{"compound": "cubic CoNiCuAl", "space_group": "F-43m", "system": "(110) face, 4.0 Å slab", "method": "r2SCAN+SOC", "remark": "doubtful: it includes the strain energy of another functional's geometry", "specific surface energy [J/m^2]": 1.87}
{"compound": "orthorhombic CrSeI", "space_group": "Pmmn", "system": "ultrathin sheet, 2-layer slab", "method": "r2SCAN+rVV10", "largest single-site spin moment (m_max) [μ_B]": 3.058}
{"compound": "monoclinic Cd2ZnS2Te", "space_group": "Cm", "system": "(010) face, 6.2 Å slab", "method": "DFT-r2SCAN", "E_vac − E_CBM [eV]": 3.67}
{"compound": "IrAl3", "space_group": "Cmcm", "system": "(001) surface, 4.2 Å film", "method": "DFT-PBEsol", "computed band gap E_g [eV]": 0.00}